First-principles data

crystal  system  functional  remark  core-level Zr 3d5/2 binding energy (from the vacuum level of the adsorbate-free surface, calibrated to one measured line) [eV]
hydroxylated monoclinic ZrO2(-111), with 4.5 bridging OH per nm²  Zr atom (bonded to 3 N and 2 C, and to 2 O of the surface) of intact adsorbed ZrCp(NMe2)3, coverage 0.75 per nm²  HSE06 ΔSCF on r2SCAN+rVV10 geometries  its lab check passed, but had no case like this; partly dissociated, with a bond stretched by over 18%; its calibration, in a metal, may not carry over; a bond of the surface opens; less sure for a transition metal in a compound  185.72
β-Si3N4 (0001) surface without adsorbates  Zr atom (bonded to 3 N and C, and to 3 N of the surface) of intact adsorbed ZrCp(NMe2)3, surface coverage 0.67 nm⁻²  r2SCAN ΔSCF on r2SCAN+rVV10 geometries  its lab check passed, but had no case like this; the surface is metastable, as it has a lower form; partly dissociated, with a bond stretched by over 18%; its calibration, in a metal, may not carry over; less sure, as electrons probably drifted into a level that the hole pulls down; less sure for a transition metal in a compound  187.16